Calculated properties

We ran r²SCAN+rVV10 on rescaled r²SCAN geometries on a phosphorus interstitial in gold dialuminide (space group Fm-3m) (P on the Au site with the host atom pushed off it, p(PH3) = p(H2) = 1 bar, assuming no compound formation) (remark: not checked against measurements; the lowest interstitial has a host atom off its site, which may take a high barrier to reach; in the undisturbed crystal it would dissolve less, bind to vacancies more strongly and perhaps move faster) and found that its common logarithm of the equilibrium P-to-host atom ratio in solid solution at 100 °C is -17.6, its common logarithm of the equilibrium P-to-host atom ratio in solid solution at 400 °C is -9.0 and its common logarithm of the equilibrium P-to-host atom ratio in solid solution at 800 °C is -4.9.
When the gas-phase protolysis Nb((CH3)3CN)(N(CH3)2)3 + CH3OH → Nb((CH3)3CN)(N(CH3)2)2(CH3O) + HN(CH3)2 is calculated with ωB97M-V//ωB97X-D3(BJ) (remark: this method missed its lab check on activation energies), the enthalpy barrier at 298 K with respect to the free reactants on the singlet potential energy surface is -25.3 kJ mol⁻¹.